DFT results

Task: estimate the DFT-PBEsol result for substitutional lithium on the copper site (Li_Cu) in Ti2FePt2CuAl2 [#115] (site fraction 1/4).
Answer: density of states within about 0.4 eV of the Fermi level 0.507 states/eV per atom, spin polarisation near the Fermi level 20.49 %, net spin moment of the cell 5.755 μB and largest spin moment on one atom 1.521 μB

Task: estimate the r2SCAN+SOC result for CaAgGa4 [#12].
Answer: density of states within about 0.4 eV of the Fermi level 0.324 states/eV per atom

Q: What does DFT-PBEsol give for LaAuN [#129]?
A: The density of states within about 0.4 eV of the Fermi level is 0.334 states/eV per atom.

Q: What does DFT-r2SCAN give for Ag12CuAu [#65]?
A: The density of states within about 0.4 eV of the Fermi level is 0.253 states/eV per atom and the energy of mixing from Ag6Cu and Ag6Au in the I4/mmm structure is -0.940 meV/atom.